Calculated properties

crystal; space group; system; theory; remark; result
non-crystalline InGaZnO4 formed by cooling at 270 kelvin per picosecond; -; "O atom (bonded to 1 In, 1 Ga and 1 Zn; 3.11 Å from the defect) at an O vacancy (charge +2; the missing O was bonded to 2 In and 1 Ga; nearest metals Ga at 2.1 Å, In at 2.4 Å, In at 2.8 Å, Ga at 3.5 Å and In at 3.8 Å)"; r²SCAN; "such values missed their lab check; a learned potential made the glass; includes a lasting rearrangement of the glass"; "¹⁷O C_Q 4.37 MHz; electric field gradient asymmetry parameter 0.26"
boron-doped wurtzite GaN (4.17% of cation sites); -; film orientation (0001), -2% biaxial strain, Ga46B2N48 simulation cell, one quasi-random structure; HSE06 on r²SCAN+rVV10 geometries; this method missed its lab check; computed E_g (counting any defect levels) 3.46 eV
polar orthorhombic (Pca21) ZrO2 with Sr on 3.12% of the cation sites and compensating vacancies on 1.56% of the O sites; -; clamped to the polar phase's (111) plane at +3% biaxial strain, in its own lowest orientation, one quasi-random Zr31SrO63 cell; r²SCAN; not checked against measurements; "short lattice constant of the pseudocubic cell 5.143 Å; intermediate-length cell edge in the pseudocubic setting 5.164 Å; longest pseudocubic lattice parameter 5.361 Å"
clean (001) surface of C54-TiSi2; -; butanal adsorbed, in-plane cell area 1.57 nm², pressure of the gas 10 Pa; transition-state theory on optB88-vdW//r²SCAN+rVV10; "not checked against measurements; the adsorbed molecule has a nearly broken bond; the slab has a lower form"; log10 θ_eq of the intact molecule at 250 °C, neglecting reactions 0.0
the reaction Al(CH3CH(CH2)CH3)2(N(CH3)2)* → Al(CH3CH(CH2)CH3)(N(CH3)2)* + CH3CH(CH2)CH3* on Al-terminated Al3Ti(110); -; -; harmonic transition-state theory on optB88-vdW//rev-vdW-DF2; the same calculation in rev-vdW-DF2 missed its lab check on barriers; "log10 of the forward rate constant in s⁻¹ at 200 °C 11.0; log10 of the forward rate constant in s⁻¹ at 300 °C 11.2; log10 of the forward rate constant in s⁻¹ at 400 °C 11.4; lg(k_rev/s⁻¹) at 300 °C, site-normalised, unit coverages 8.0; log₁₀ of the surface reaction probability per collision from the gas phase at 300 °C 0.0"
amorphous Ga-Zn-O with Ga:Zn = 1:5; -; "O atom (bonded to 1 Ga and 2 Zn; 3.47 Å from the defect) at interstitial H (charge +1; as a hydroxyl; nearest metals Zn at 2.6 Å, Zn at 2.7 Å, Zn at 2.8 Å, Zn at 3.0 Å and Zn at 3.0 Å)"; r²SCAN; "such values missed their lab check; a learned potential made the glass; includes a lasting rearrangement of the glass"; "¹⁷O C_Q 4.16 MHz; electric field gradient asymmetry parameter 0.53"
a free-standing (111) film of 5 cation layers cut from non-polar orthorhombic (Pbcn) Hf0.5Zr0.5O2; -; indexed on a 4.9 × 5.7 × 5.2 Å cell, Hf and Zr in alternate planes, with 4 H2O taken up on each face per 48 Å² cell; r²SCAN+rVV10; "not checked against measurements; some molecules are loosely bound and turn easily; sensitive to the arrangement of H"; "mean d(cation–OH) for OH bonded to 2 cations on the face with higher E_vac 2.16 Å; mean net charge per OH from Bader analysis (bound to 2 cations, higher-vacuum-level face) -0.70 e; mean Bader charge of H2O bound to no cations (at the face with the higher vacuum level) -0.01 e; avg. bond length of H2O bound to 1 cation (higher-E_vac face) 2.31 Å; ⟨q_Bader⟩ for H2O coordinated by 1 cation on the higher-E_vac surface 0.01 e"
Mg3Ir; P63/mmc; crystal structure from r2SCAN; PBEsol; -; "G/A (ballistic) across (0001) 0.488 ×10¹⁵ S/m²; G/A (ballistic) across (10-10) 0.445 ×10¹⁵ S/m²; G/A (ballistic) across (11-20) 0.446 ×10¹⁵ S/m²; G/A (ballistic) across (10-11) 0.492 ×10¹⁵ S/m²"
hydroxylated monoclinic HfO2(001), with 7.6 bridging OH per nm²; -; reaction O-H* + WF6 → O-WF5* + HF (first ligand exchange), cell area 1.06 nm²; HSE06-D3(BJ)//r²SCAN+rVV10; -; "computed band gap of the thin slab before the reaction step (surface states included) 5.93 eV; ε_HOMO of the starting slab relative to the vacuum level -7.85 eV; slab ε_LUMO referenced to the vacuum level (before reaction) -1.92 eV"
reaction Al(CH3CH(CH2)CH3)3* → Al(CH3CH(CH2)CH3)2* + CH3CH(CH2)CH3* on Al-terminated θ-CuAl2(001) precovered with 1.6 acac per nm²; -; 1.83 nm² cell, acac: acetylacetonate; RPBE//rev-vdW-DF2; only an estimate, as no saddle converged; TS energy vs. gas-phase reactant 1.81 eV
an O vacancy with added Se near the interface of amorphous Al2O3 on amorphous InGaZnO4; -; 0.6 Å into the amorphous Al2O3 from interface 1; HSE06; "one site in one model; a lower structure may be missing; the passivant doesn't stay bonded at the defect; includes a wider rearrangement of the stack; its depth differs with its charge; not checked against measurements"; "passivation reaction energy (negative if exothermic) exchanging atoms with trigonal Se (Fermi level at mid-gap of amorphous InGaZnO4) 1.71 eV; passivation energy by reaction with H2Se and release of H2, negative if exothermic, Fermi level at midgap of amorphous InGaZnO4 1.70 eV"
CH3CH2OH* → CH2CH2OH* + H* on Rh(111) precovered with 6.0 Cl/nm²; -; supercell area of 1.01 nm²; harmonic transition-state theory on RPBE//rev-vdW-DF2; -; "log10 of the forward rate constant in s⁻¹ at 200 °C -0.7; log10 of the forward rate constant in s⁻¹ at 300 °C 1.4; log10 of the forward rate constant in s⁻¹ at 400 °C 2.9; lg(k_rev/s⁻¹) at 300 °C, site-normalised, unit coverages 9.5"
Ni5Al3; Cmmm; r2SCAN-optimized geometry with lattice parameters c < a < b; HSE06; -; G/A (ballistic) across (111) 0.588 ×10¹⁵ S/m²
interstitial O in amorphous In-Ga-Zn oxide (In:Ga:Zn = 1:2:1); -; at a site where it rests at charge 0 as a peroxide ion, with O bonded to Ga at 1.91 Å, Zn at 1.94 Å, and O bonded to Ga at 1.87 Å, Fermi level at the conduction band minimum, against ½O2; DD-PBE0; "a learned potential made the glass; not checked against measurements, and a related check on crystals missed; a single hole may be bound too weakly; one site in one model"; ΔE_f (charge -1) -0.37 eV
SiH2(NHtBu)2 adsorbed on hydroxylated bixbyite Y2O3(111), with 3.1 bridging OH per nm²; -; intact molecule, surface coverage 0.52 nm^-2; r²SCAN+rVV10; not checked against measurements; adsorption energy (negative if bound) -2.14 eV
Ru(CH2CHCHCH2)(CO)2···NH3 precursor complex on the gas-phase oxidative-addition pathway to RuH(CH2CHCHCH2)(NH2)(CO)2; -; total electron spin 0; ωB97M-V//ωB97X-D3(BJ); not checked against measurements; ΔH_298 with respect to the isolated reactants -100.7 kJ mol⁻¹
a-Al2O3 (7.2 OH/nm²); -; "reaction O-H* + Ru(EtCp)2 → O-Ru(EtCp)* + EtCpH (Ru(EtCp)2 = bis(ethylcyclopentadienyl)ruthenium) at a full inhibitor layer of butylphosphonic acid (bound by BuPO3H2 + OH* → PC4H10O3* + H2O; 5.4 per nm²), in-plane cell area 1.11 nm², pressure of the gas 10 Pa"; transition-state theory on HSE06-D3(BJ)//r²SCAN+rVV10; "not checked against measurements; from a constrained structure, not a true saddle; one patch of a glass that a learned potential made; the reference layer relaxed to a lower form; the slab has a lower form; with estimated vibrations"; base-10 logarithm of the unimolecular rate constant from the adsorbed state in s⁻¹ at 250 °C -111.8
a-Si3N4 slab terminated by NH2 (4.3 nm⁻²) and NH (4.3 nm⁻²); -; "reaction [C5HF6O2]* + RuO4 → [C5HF6O2]O2RuO2* at a full inhibitor layer of hexafluoroacetylacetone (enol) (bound by Hhfac + NH2* → C5HO2F6* + NH3; 1.7 per nm²), less one molecule per cell,, in-plane cell area 1.16 nm², pressure of the gas 10 Pa"; transition-state theory on optB88-vdW//r²SCAN+rVV10; "not checked against measurements; its edge-sharing tetrahedra may be unusually reactive; one patch of a glass that a learned potential made; the product can fall back, so it assumes a further step that takes 1 s; the slab has a lower form; with estimated vibrations"; "log10(net TOF / s⁻¹) at 150 °C, without competing reactions 0.5; log10(net TOF / s⁻¹) at 250 °C, without competing reactions -1.7; log10(net TOF / s⁻¹) at 350 °C, without competing reactions -3.5"
bare W(110) versus amorphous TiO2 with 4.1 OH per nm²; -; "initial uptake of tetrakis(dimethylamido)hafnium after the inhibitor trimethoxy(propyl)silane (100 Pa; a layer with a one-molecule gap in each cell wherever it stays), precursor at 10 Pa"; transition-state theory on optB88-vdW//r²SCAN+rVV10 (no better than guessing on published processes); "r2SCAN+rVV10 missed its lab check on sticking probabilities; first steps on ideal surfaces, not a film's selectivity; one patch of a glass that a learned potential made; this approach missed its lab check on selectivity; uptake on TiO2 is rough"; log10 of the W(110)/TiO2 uptake rate ratio at 150 °C 0.0
InAl7N8; Cm; Bi on In's site, an ordered alloy; G₀W₀@r²SCAN + r²SCAN relaxation energies; "spin-orbit coupling matters here, and is left out; the host's gap may be too narrow; not converged with the cell's size; not checked against measurements"; "trap level E_t − E_v (+2/+1) 2.09 eV; trap level E_t − E_v (+1/0) 2.87 eV"
S + V system (two neutral atoms in free space); -; lowest electronic state found, relative to the separated-atom limit; scalar-relativistic MP2; not checked against measurements; "pair potential V(r) at r = 0.5 Å 792.0 eV; pair potential V(r) at r = 0.6 Å 470.5 eV; pair potential V(r) at r = 0.7 Å 294.8 eV; pair potential V(r) at r = 0.8 Å 178.4 eV; pair potential V(r) at r = 0.9 Å 106.3 eV; pair potential V(r) at r = 1 Å 64.53 eV"
Re adatom on a free-standing 1T-HfS2 monolayer with a nearest-neighbour S divacancy across the layer, one vacancy in the top and one in the bottom face; -; -; HSE06+rVV10 on r²SCAN+rVV10 geometries; "not checked against measurements; leaving the opening costs more"; ΔE‡ for passage through the sheet, relative to the landing site 1.54 eV
antiparallel bilayer of MoSe2 on WSe2 midway between AbA BaB and AbA CbC stacking; -; first letter is the lowest site, anion sites in capitals, strained into a common cell, applied E_⊥ = D/ε_0, positive toward the top layer, atoms fixed; rev-vdW-DF2; not checked against measurements; "energy relative to AbA BaB stacking at -2 V/nm 26.04 meV per unit cell; energy relative to AbA BaB stacking at -1 V/nm 26.04 meV per unit cell; energy relative to AbA BaB stacking at -0.4 V/nm 26.03 meV per unit cell; energy relative to AbA BaB stacking at 0 V/nm 26.02 meV per unit cell; energy relative to AbA BaB stacking at 0.4 V/nm 26.01 meV per unit cell; energy relative to AbA BaB stacking at 1 V/nm 25.99 meV per unit cell"
Mo; Im-3m; interstitial Cl atom, additional low-lying site, Cl in 6-fold Mo coordination, offset by 1.58 Å from the nearest unrelaxed Mo position; r²SCAN; not checked against measurements; energy relative to the most stable r2SCAN site (Cl with 4 Mo neighbors) excluding zero-point energy 0.13 eV
In at an Ru site in a-Ru50Ta50; -; mean value over the sites sampled; RPBE on r²SCAN geometries; "not checked against measurements; a learned potential made the glass; only 1 site gave a value; sites were chosen for an easy hop of the host's atom"; "attractive interaction energy with a neighbouring Ru vacancy (negative if repulsive) 0.27 eV; vacancy exchange barrier with a neighboring Ru vacancy 0.53 eV"
the aqueous cleavage of the Si-O bond of Si(OH)F2-OSiH3 (a cluster model of SiO2) by HF2⁻; -; 2 further explicit waters, etchant at 1 mol/L, associative path; LC-ωPBE-D3(BJ)/SMD//B3LYP-D4; this method missed its lab check; "ΔG_RC relative to isolated reactants (T = 25 °C) 13.9 kJ mol⁻¹; G(TS1) − G(separated reactants) for Si–F formation at 25 °C 24.6 kJ mol⁻¹; ΔG(INT1, adduct) at 25 °C relative to separated reactants -2.6 kJ mol⁻¹; Gibbs energy at 25 °C of the 2nd TS (Si–F bond formation, 3 hydrogen transfers) minus that of the separated reactants 35.4 kJ mol⁻¹; ΔG of the second intermediate vs. separated reactants (adduct, 25 °C) -16.3 kJ mol⁻¹; ΔG(separated reactants → TS3) at 25 °C with 3 H transfers in TS3 18.0 kJ mol⁻¹"
SiC; P63mc; slip by 1/3[2-1-10] on (0001), 4H polytype, in the shuffle set, under 3% compressive strain along the plane's normal, counting the work against that constant stress; r²SCAN; not checked against measurements; "unstable stacking fault energy γ_usf with in-plane relaxation also allowed 4096 mJ/m²; normalized displacement at the GSFE curve maximum, with sideways relaxation also allowed 0.5"
α-As2Se3; -; interstitial B atom; HSE06; "a lower state may be missing; this method missed its lab check on levels"; "zero-phonon line for hole capture in charge state 0 1.09 eV; relaxation energy E_rel (hole capture, initial charge 0) 0.52 eV; average phonon energy for hole capture in charge state 0 12 meV; lower bound on the HR factor for hole capture at charge 0 42.4; classical barrier ΔE_b for non-radiative hole capture in the 0 charge state 0.15 eV; free-to-bound emission peak (radiative hole capture, initial q = 0) 0.56 eV"
gaseous Mo(tBu)F5; -; name: (tert-butyl)pentafluoromolybdenum; ωB97M-V//ωB97X-D3(BJ); -; "C 2p weight in the hole orbital created by vertical ionization 38 %; Mo 4d weight in the hole orbital created by vertical ionization 28 %; F 2p weight in the hole orbital created by vertical ionization 16 %; H 1s weight in the hole orbital created by vertical ionization 12 %; rms radius of the orbital vacated by ionization without geometry relaxation 1.9 Å"
amorphous SiO2 with 4.1 Si-CH3 per nm²; -; "C atom (bonded to 3 H and O; C-O 1.43 Å; one of 2 alike) of intact adsorbed Hf(OMe)4, coverage 0.69 per nm²"; PBEsol ΔSCF on r²SCAN+rVV10 geometries; "its lab check passed, but had no case like this; one small patch, and a learned potential made the glass"; C 1s core-electron binding energy (CEBE) from the adsorbate-free substrate's vacuum level on a scale anchored to one measured line 291.47 eV
2H-WS2; P63/mmc; C on S's site, 2H polytype, at the measured lattice, charge -2, atom: S with 3 W at 2.42 to 2.43 Å and 1 C at 2.80 Å, 2.8 Å from the defect; r²SCAN ΔSCF; such values missed their lab check, which had only other elements; "S 2p core-level binding energy shift from the defect-free crystal -1.25 eV; initial-state S 2p binding-energy shift with respect to the pristine crystal -1.17 eV; ΔE_B(S 2p) due to final-state effects (vs. the pristine host) -0.08 eV"
oxidative-addition intermediate in the homogeneous gas reaction between Ni(CO)3 and H2 that produces NiH2(CO)3; -; singlet, with both the reactant and the product bonds; r²SCAN-D4//ωB97X-D3(BJ) (ωB97X-V for some structures); not checked against measurements; ΔH_298 with respect to the isolated reactants -31.7 kJ mol⁻¹